{"formula": "Zn5AuY6", "sg": "Cmmm, No. 65", "xc": "DFT-r2SCAN", "calculated band gap in the presence of spin-orbit coupling [eV]": 0.00}